First-principles data

Calculations on a (11-20)-oriented trigonal Au2Ge2MgSr surface in P-3m1 (4.4 Å thin film) with TM yield a density of states within about 0.2 eV of the Fermi level of 0.385 states/eV per atom.